1. cubic BN (F-43m), N-site C, net spin 0 μB at charge +1 and 1 μB at charge 0: DD-r2SCAN (remark: such values missed their lab check) E<sub>em</sub>^vert (e⁻ capture, initial q = +1) 5.01 eV, vertical optical ionization energy, hole to the valence band, initial charge state +1 1.67 eV
2. acetic acid adsorbed on bare tetragonal W2N(001), of the β-Mo2N type, coverage 0.68 per nm², reacted: split into C2H3O (on W) and OH (on W), 1 C-O bond opened: r2SCAN+rVV10 (remark: this method missed its lab check; the surface is metastable, as it has a lower form; other products may be lower) energy of reactive adsorption from the gas phase, negative for exothermic adsorption -3.04 eV
3. SiCH3(ads) + H(ads) → CH4(ads) + Si(ads) on Co/Si-terminated CoSi2(110): rev-vdW-DF2 breaking C-Si bond distance at the TS 2.11 Å, C-H separation at the saddle point for the nascent bond 1.46 Å, transition-state imaginary-mode wavenumber with immobile slab atoms, sign dropped 1248 cm-1, net Bader charge of the adsorbate at the transition state 0.23 e, zero-point vibrational energy correction to the forward reaction barrier -0.07 eV
4. amorphous In-Ga-Zn oxide (In:Ga:Zn = 3:2:1), Ga atom (bonded to 5 O at 1.87 to 1.99 Å), defect-free, quenched sample 8: DFT-r2SCAN (remark: such values missed their lab check; a learned potential made the glass) NQCC C_Q for Ga-71 -13.9 MHz, EFG asymmetry parameter η 0.15
5. ordered Hf<sub>0.5</sub>Zr<sub>0.5</sub>O<sub>2</sub> (Pc), defect pair of Hf-site W and an O vacancy, polar orthorhombic phase, Hf and Zr in alternate (001) planes, charge 0, spin 1, on the O site with 2 Hf and 2 Zr at a mean 2.19 Å, about C1 symmetry, nucleus: Zr with 7 O at 2.04 to 2.29 Å, 3.46 Å from the atom with the most spin: r2SCAN on HSE06 geometries (remark: hardly checked against measurements for such a metal; the isotropic part lacks core polarization; in a test radical the isotropic part was over 25% off the all-electron value) ⁹¹Zr dipolar hyperfine term T (A∥ = a<sub>iso</sub> + 2T) -0.28 MHz
6. (O<sub>2</sub>)_i in amorphous In–Ga–Zn–O (In:Ga:Zn = 2:1:2): HSE06 (relaxed in HSE06) (remark: a learned potential made the glass; not checked against measurements, and a related check on crystals missed) standard deviation of the effective U across sites neighboring voids 0.40 eV
7. a Si vacancy near the interface of SiO2 on 4H-SiC(11-20), 0.7 Å into the 4H-SiC from interface 2, at a site bonded to 3 C + 1 O, Fermi level at the VBM of 4H-SiC, against Si: HISS (remark: one site in one model; the defect moves or rebonds away from this site; includes a wider rearrangement of the stack; its rebonding leaves an atom further out short of a bond; not checked against measurements) defect formation energy in charge state -1 6.85 eV
8. zinc-blende ZnS(110) with 1 ML of H<sub>2</sub>S (one per surface Zn), one third dissociated to SH + H, reaction S-H* + InMe3 → S-InMe2* + CH4 (first ligand exchange), 1.22 nm² cell: r2SCAN+rVV10 q<sub>Bader</sub> of the reacting H atom at the TS 0.25 e, q<sub>Bader</sub> of the reacting In atom at the TS 1.28 e, q<sub>Bader</sub> of the reacting C atom at the TS -0.42 e
9. gaseous HfF2(NH3), name: amminedifluorohafnium: binary-encounter-Bethe (BEB) theory on G0W0 levels//ωB97X-D3(BJ) (remark: not checked against measurements; the spin-orbit correction may lower a closed shell slightly too much) 50 eV total electron ionisation (EI) cross-section 10.5 Å², 70 eV total electron ionisation (EI) cross-section 11.1 Å², 100 eV total electron ionisation (EI) cross-section 10.9 Å², 200 eV total electron ionisation (EI) cross-section 8.94 Å², 500 eV total electron ionisation (EI) cross-section 5.47 Å², 1000 eV total electron ionisation (EI) cross-section 3.38 Å²
10. Si, native Si interstitial, net spin 1 μB at charge +1 and 0 μB at charge 0, in a metastable form at charge 0: DD-r2SCAN + one-dimensional multiphonon theory with HSE06 coupling (remark: one charge is never the lowest (negative U); one vibration describes it poorly; from an extrapolated curve; such values missed their lab check badly, and real capture can be far faster) direct nonradiative multiphonon electron capture cross section at T = 300 K, initial charge state +1 3.7e-15 cm², direct multiphonon hole capture cross-section at 300 K, charge state 0 1.7e-15 cm²
11. uncovered (110) face of tantalum, surface Ta atom (bonded to 10 Ta, and to N and F of the adsorbate; 0.2 Å above the adsorbate-free surface's top heavy atom) beside reacted NF3 (split into N (on Ta) and 3 × F (on Ta)), coverage 0.81 per nm²: PBEsol ΔSCF on r2SCAN+rVV10 geometries (remark: its lab check passed, but had no case like this; other products may be lower) Ta 4f7/2 binding energy (referenced to the Fermi level, calibrated to one measured line) 22.38 eV, ΔE<sub>B</sub>(Ta 4f7/2) relative to the substrate line 0.82 eV
12. scission of the Si-N bond of Si(OH)<sub>3</sub>-NHSiH<sub>3</sub> (a Si3N4 model cluster) by OH⁻ in aqueous solution, 2 further explicit waters, etchant at 1 mol/L, associative path: r2SCAN-D4/SMD//B3LYP-D4 (remark: this method missed its lab check; in ωB97M-V/SMD it lies below a neighboring minimum, so is no barrier from that side) free energy of the third transition state (Si-N bond breaking with hydrogen transfer) with respect to the isolated reactants at 25 °C 18.1 kJ/mol
13. α-quartz SiO<sub>2</sub>(10-10) with a vicinal OH density of 7.6 per nm², band of the O-H stretch of hydrogen-bonded OH bonded to Si (the lower in wavenumber of 2 such; one mode per cell) at the reacting site after the step O-H* + HfCl4 → O-HfCl3* + HCl, 1.3 nm² cell: DFT-PBEsol (remark: such values missed their lab check in r2SCAN+rVV10; the product may have lower forms) ω<sub>harm</sub> 3148 cm-1
14. cubic ordered Mg<sub>0.75</sub>Cd<sub>0.25</sub>Te (P-43m), Mg-site Cu, an ordered alloy: DFT-HSE06 (remark: spin-orbit coupling matters here, and is left out; less sure for a partly filled d or f shell; the host's gap may be too narrow; this method missed its lab check) (0/-) defect level above the top of the valence band 0.72 eV, (0/-) defect level below the bottom of the conduction band 2.03 eV
15. diamond (C), defect pair of a substitutional Sn impurity and a native C interstitial, charge +1, Cs symmetry: PBEsol at r2SCAN's lattice (remark: the defect has a further local mode, which wasn't calculated) mean C–C distance (defect C to 2 neighbours) 1.332 Å
16. β-Ga2O3 (C2/m), Rh on Ga's site, on the Ga site with 6 O neighbours at a mean 2.00 Å, net spin 1 μB at charge +1 and 0 μB at charge 0: HSE06 + one-dimensional multiphonon theory (remark: the host also self-traps holes; such values missed their lab check badly, and real capture can be far faster) direct multiphonon hole capture cross-section at 300 K, charge state 0 2.6e-17 cm², direct multiphonon hole capture cross-section at 150 K, charge state 0 2.3e-17 cm², direct multiphonon hole capture cross-section at 450 K, charge state 0 4e-17 cm², direct multiphonon hole capture coefficient at 300 K for the defect in charge state 0 1.6e-10 cm³/s, activation energy of the hole capture cross section near 300 K for charge state 0 0.02 eV
17. amorphous Si2N2O with 1.7 NH2, 3.4 OH and 3.4 NH per nm², reaction NH2* + H2O → OH* + NH3 (surface group's replacement), 1.18 nm² cell: r2SCAN+rVV10 (remark: its edge-sharing tetrahedra may be unusually reactive; one patch of a glass that a learned potential made) d(Si–O) of the new bond in the product 1.62 Å
18. reaction NiCl2* + Si* → NiCl* + SiCl* on Ni/Si-terminated NiSi(111) precovered with 2.6 Si per nm², 1.16 nm² cell: optB88-vdW//rev-vdW-DF2 (remark: the same calculation in rev-vdW-DF2 missed its lab check on clean surfaces' barriers; it may split as it lands) activation energy relative to the separately adsorbed reactants 0.42 eV
19. amorphous multicomponent oxide with In, Ga and Zn cations in a mole ratio of 3:1:1, O atom (bonded to 2 In and 1 Ga at 1.86 to 2.24 Å), defect-free, quenched sample 6: DFT-r2SCAN (remark: such values missed their lab check; a learned potential made the glass) ¹⁷O NMR quadrupolar coupling parameter C_Q 2.56 MHz, EFG asymmetry parameter η 0.76
20. the reaction Al(N(CH3)2)2(Me-amd)* → Al(N(CH3)2)2* + Me-amd* on Al-terminated Ni2Al3(10-11), Me-amd: N,N'-dimethylacetamidinate: RPBE//rev-vdW-DF2 (remark: the barrier may be far too high, as the path may not begin at the reactant's lowest pose; no saddle, as the path falls straight to the products) proposed-path barrier height above the adsorbed initial state 0.03 eV, highest energy on the proposed pathway, relative to the vapour-phase reactant -0.74 eV
21. gas-phase dissociative electron attachment e⁻ + Ti(tBu)(OMe)3 → Ti(OMe)3 + tBu⁻: r2SCAN-D4//ωB97X-D3(BJ) (remark: not checked against measurements) thermodynamic threshold energy at 0 K 2.26 eV
22. rhombohedral Bi<sub>2</sub>Se<sub>3</sub>, Bi-site Ge: r2SCAN+rVV10 Bader charge on Ge for defect charge state q = +1 1.00 e, Bader charge on Ge for defect charge state q = -1 0.70 e
23. the reaction SiH2Cl2* → SiH2Cl* + Cl* on Si-terminated MnP-type RhSi(011) (axes b < a < c) precovered with 8.8 Cl per nm², 1.58 nm² cell: harmonic transition-state theory on RPBE//rev-vdW-DF2 (remark: the layer rearranges into a higher form than its reference, and a lower one may exist; an adsorbed state may be short-lived) log10 of the reverse reaction rate per site in s⁻¹ at unit coverages and 300 °C 3.8
24. (0001) face of beta-Si<sub>3</sub>N<sub>4</sub> carrying 6.0 NH<sub>2</sub> sites and 6.0 NH sites per nm², band of the Si-N stretch of NH2 bonded to Si (mixed with the motion of the slab's own bonds; 6 modes per cell) at the reacting site before the step N-H* + HfBr4 → N-HfBr3* + HBr, 1.5 nm² cell: r2SCAN+rVV10 (remark: not checked against measurements) IR band intensity per simulation cell (electric field along the surface normal) 130 km/mol